KUS3 [Pnma] / r2SCAN meta-GGA / crystal density 4.57 g/cm3 / energy above the convex hull of competing phases -8 meV atom⁻¹ / E_coh per atom 4.67 eV/atom
Th3N2 [P-3m1, trigonal] / r2SCAN meta-GGA / crystal density 11.72 g/cm3 / E_coh per atom 6.81 eV/atom / density of states at the Fermi energy 0.709 per eV per atom
BeGeS2Cl2 [I-42d] / r2SCAN meta-GGA / crystal density 2.48 g/cm3 / energy above the convex hull of competing phases 6 meV atom⁻¹ / E_coh per atom 3.72 eV/atom
K3SrHf2W2O12 [P-4m2, tetragonal] / r2SCAN+rVV10 / crystal density 7.23 g/cm3 / energy above the convex hull of competing phases -2 meV atom⁻¹ / E_coh per atom 6.40 eV/atom / density of states at the Fermi energy 0.18 per eV per atom
PaTcSn [P-62m, hexagonal] / r2SCAN meta-GGA / crystal density 11.66 g/cm3 / E_coh per atom 5.63 eV/atom / density of states at the Fermi energy 0.927 per eV per atom
Zr2CH2 [P-3m1, trigonal] / r2SCAN meta-GGA / crystal density 6.09 g/cm3 / energy above the convex hull of competing phases -127 meV atom⁻¹ / E_coh per atom 5.64 eV/atom / density of states at the Fermi energy 0.13 per eV per atom
Zr8Ta3SbO26 [Pnc2, orthorhombic] / DFT (PBEsol) / crystal density 7.41 g/cm3 / energy above the convex hull of competing phases -7 meV atom⁻¹
Nb6ON [R-3, rhombohedral] / r2SCAN meta-GGA / crystal density 8.19 g/cm3 / energy above the convex hull of competing phases 92 meV atom⁻¹ / E_coh per atom 6.63 eV/atom / density of states at the Fermi energy 0.56 per eV per atom